Calculated properties

crystal, space group, system, functional, result
SiGeO4, P-421m, "(100) surface, 8.7 Å film", DFT-PBE, mean nearest-neighbour distance 1.780 Å; slab thickness d between the centres of the outermost atoms 8.459 Å; shortest interatomic distance d_min 1.715 Å
CuPt-ordered AlGaAs2 (11-20), -, thickness t = 6.1 Å, DFT (r2SCAN), mean nearest-neighbour distance 2.438 Å; slab thickness d between the centres of the outermost atoms 4.469 Å; shortest interatomic distance d_min 2.421 Å
wurtzite BeTe (11-20), P63mc, thickness t = 8.0 Å, DFT-PBE, mean nearest-neighbour distance 2.392 Å; slab thickness d between the centres of the outermost atoms 6.272 Å; shortest interatomic distance d_min 2.364 Å
wurtzite CdO, P63mc, "(10-10) surface, 12.6 Å film", DFT-PBEsol, mean nearest-neighbour distance 2.137 Å; slab thickness d between the centres of the outermost atoms 10.51 Å; shortest interatomic distance d_min 2.077 Å
PdPtGe2 (010), Pmc21, thickness t = 6.1 Å, DFT-PBEsol, mean nearest-neighbour distance 2.453 Å; slab thickness d between the centres of the outermost atoms 4.732 Å; shortest interatomic distance d_min 2.419 Å
AlGa4N5 (100), I-4, thickness t = 3.5 Å, DFT-PBEsol, mean nearest-neighbour distance 1.888 Å; slab thickness d between the centres of the outermost atoms 2.528 Å; shortest interatomic distance d_min 1.792 Å
PbSnO2, P4/nmm, "sheet, 4 layers", PBE+D3(BJ), mean nearest-neighbour distance 2.278 Å; average spacing between adjacent layers 4.994 Å
hcp Hf, P63/mmc, "(11-20) surface, 4.8 Å film", DFT-PBE, mean nearest-neighbour distance 2.975 Å; slab thickness d between the centres of the outermost atoms 2.963 Å; shortest interatomic distance d_min 2.963 Å